{"compound": "rhombohedral Sb1 Sn1 Te3 Y2", "space_group": "R3m", "method": "vdW-DF-cx", "heat of formation [eV/atom]": -0.90}
{"compound": "zinc-blende cadmium selenide", "space_group": "F-43m", "measured": "CdSe (α (hexagonal), P63mc): formation enthalpy -136 kJ/mol (298 K)", "method": "r2SCAN meta-GGA", "heat of formation [eV/atom]": -0.77}
{"compound": "BaCdTe2", "space_group": "I-42d", "method": "r2SCAN meta-GGA", "heat of formation [eV/atom]": -1.22}
{"compound": "Ga2Sn2Ge", "space_group": "I-4", "method": "r2SCAN+rVV10", "heat of formation [eV/atom]": 0.14}
{"compound": "monoclinic scandium sesquisulfide", "space_group": "C2/m", "measured": "Sc2S3 (Fddd): formation enthalpy -1171.5 kJ/mol (298 K)", "method": "HSE06 hybrid DFT", "heat of formation [eV/atom]": -2.11}
{"compound": "hexagonal cobalt monogermanide", "space_group": "P6/mmm", "method": "r2SCAN meta-GGA", "heat of formation [eV/atom]": -0.06}
{"compound": "tetragonal Li2 Pd1 Si1", "space_group": "P42/mmc", "method": "r2SCAN meta-GGA", "heat of formation [eV/atom]": -0.52}
{"compound": "cubic copper monosulfide", "space_group": "F-43m", "measured": "CuS (P63/mmc): formation enthalpy -50.63 kJ/mol (298 K)", "method": "r2SCAN meta-GGA", "heat of formation [eV/atom]": -0.28}
{"compound": "trigonal Ba1 Ir2 P2", "space_group": "P3221", "method": "r2SCAN meta-GGA", "heat of formation [eV/atom]": -0.98}
{"compound": "Rh2WO6", "space_group": "P321", "method": "r2SCAN+U", "heat of formation [eV/atom]": -1.51}
{"compound": "Tl3InTeSe3", "space_group": "Cm", "method": "r2SCAN+rVV10", "heat of formation [eV/atom]": -0.47}
{"compound": "HgMoAsPSe2", "space_group": "P3m1", "system": "no spin", "method": "r2SCAN+rVV10", "heat of formation [eV/atom]": -0.34}